{"compound": "MoPt2Si2Ge", "system": "(010) film, about 9 Å thick (on the ordered crystal's own axes)", "method": "HSE", "vacuum work function [eV]": 4.13}
{"compound": "tetragonal Np2Se5 (0 0 1) surface", "space_group": "P42/nmc", "system": "10.3 Å thick film", "method": "GGA-PBEsol", "⟨d_NN⟩ [Å]": 2.702, "slab thickness between the outermost nuclei [Å]": 8.382, "smallest interatomic separation [Å]": 2.576}
{"compound": "monoclinic TaCl3Br", "space_group": "C2/m", "method": "HSE06+D3", "Hill-averaged shear modulus G_H [GPa]": 6.54, "Hill-averaged Young's modulus [GPa]": 16.79, "Voigt-Reuss-Hill Poisson ratio ν_VRH": 0.283}
{"compound": "monoclinic Zn4Mg2S5Se", "space_group": "Cm", "system": "In_Zn (site 2 of 4), substitution level 1/12", "method": "GGA-PBEsol", "calculated maximum gap around the Fermi energy [eV]": 1.669, "calculated energy separation between the highest filled and lowest empty states [eV]": 0.000}
{"compound": "monoclinic AlGa2P3 (0 1 0) surface", "space_group": "Cc", "system": "17.3 Å thick film", "method": "SCAN", "ionization energy [eV]": 5.66}
{"compound": "Ba2Sr2Ca3", "space_group": "P-1", "system": "(100) surface, 7.7 Å film", "method": "r²SCAN+SOC", "remark": "doubtful: it includes the strain energy of another functional's geometry", "surface energy γ [J/m^2]": 0.47}
{"compound": "monoclinic Au4Ag4Li3", "space_group": "Cm", "method": "r²SCAN", "mean Au–neighbor distance (12 nearest neighbors) [Å]": 2.855, "mean Ag–neighbor distance (12 nearest neighbors) [Å]": 2.857}
{"compound": "rhombohedral Fe2LaSi", "space_group": "R3m", "method": "r²SCAN", "a-axis lattice constant [Å]": 4.074, "c [Å]": 16.02}
{"compound": "tetragonal Zn2MgSSe2", "space_group": "I-4m2", "system": "V_Se^{0}, 54-site supercell, all Δμ = 0 relative to the elemental phases", "method": "r²SCAN+D3(BJ)-ATM+SOC", "remark": "doubtful: it includes the strain energy of another functional's geometry", "energy of formation [eV]": 4.44}
{"compound": "rhombohedral PbHgO3", "space_group": "R-3", "system": "V_Hg^{0}, 40 atoms/cell", "method": "HSE", "remark": "doubtful: the moment doesn't fit the electron count, so bands are partly filled on this k-mesh", "calculated energy separation between the highest filled and lowest empty states [eV]": 0.000, "net spin magnetization integrated over the cell [μ_B]": 2.249, "largest on-site spin moment [μ_B]": 0.237}
{"compound": "monoclinic ordered Zr0.5Ti0.5N (0 1 0) surface", "space_group": "C2/m", "system": "6.2 Å thick film", "method": "GGA-PBEsol", "vacuum work function [eV]": 3.13}
{"compound": "hexagonal Ag6AuPd", "space_group": "P-6m2", "system": "Cu_Au, substitution level 1/6", "method": "r²SCAN", "ΔE_sub [eV]": 0.60}
{"compound": "Ga2Al", "space_group": "P4/mmm", "system": "neutral Ga-on-Al antisite, 54-atom cell", "method": "HSE", "average DOS within approximately ±0.4 eV of the Fermi level [states/eV per atom]": 0.339}
{"compound": "orthorhombic Au3PdSr4", "space_group": "Pmm2", "method": "MACE-MPA-0 (machine-learned potential)", "average volume per atom [Å³ per atom]": 29.8}
{"compound": "trigonal TlPbCsBr6", "space_group": "P312", "method": "GGA-PBEsol", "calculated energy band gap [eV]": 1.45}
{"compound": "Cd4HgS3Te2", "space_group": "Cm", "system": "neutral Cd vacancy (next to 3 S and 1 Te), 30-atom cell", "method": "PBEsol+D3", "calculated maximum gap around the Fermi energy [eV]": 0.384, "calculated energy separation between the highest filled and lowest empty states [eV]": 0.000}
{"compound": "tetragonal ZnVMg6O8", "space_group": "P4/mmm", "system": "v_O^{0} (next to 5 Mg and 1 Zn), 32-site supercell, all Δμ = 0 relative to the elemental phases", "method": "r²SCAN", "energy of formation [eV]": 6.50}
{"compound": "Sr2UCuAgS5", "space_group": "Cm", "method": "HSE", "calculated energy band gap [eV]": 1.61}
{"compound": "monoclinic TiHfSi2O8", "space_group": "Pm", "system": "S_O (site 8 of 8), substitution level 1/32", "method": "HSE", "ΔE_sub [eV]": 4.87}
{"compound": "orthorhombic V3C2 (0 1 0) surface", "space_group": "Cmcm", "system": "4.6 Å thick film", "method": "r²SCAN+rVV10", "vacuum work function [eV]": 4.78}
{"compound": "monoclinic AgScF4 (1 1 0) surface", "space_group": "P21/c", "system": "9.7 Å thick film", "method": "HSE", "electron affinity (EA) [eV]": 3.40}
{"compound": "tetragonal Pt5Fe4 (1 1 0) surface", "space_group": "I4/mmm", "system": "11.4 Å thick film", "method": "GGA-PBEsol", "average DOS within approximately ±0.2 eV of the Fermi level [states/eV per atom]": 1.025, "spin polarization near the Fermi level [%]": -54.26, "largest on-site spin moment [μ_B]": 3.152}
{"compound": "Ti4NiGaN2", "space_group": "P-6m2", "method": "PET-OMat-S (machine-learned potential)", "Hill-averaged shear modulus G_H [GPa]": 83.40, "Hill-averaged Young's modulus [GPa]": 213.4, "elastic stiffness coefficient c11 [GPa]": 281.0, "elastic stiffness coefficient c12 [GPa]": 91.85, "elastic stiffness coefficient c13 [GPa]": 110.7, "elastic stiffness coefficient c33 [GPa]": 263.2}
{"compound": "YIrPtSi2", "space_group": "P4/nmm", "method": "r²SCAN+SOC", "average DOS within approximately ±0.4 eV of the Fermi level [states/eV per atom]": 0.298}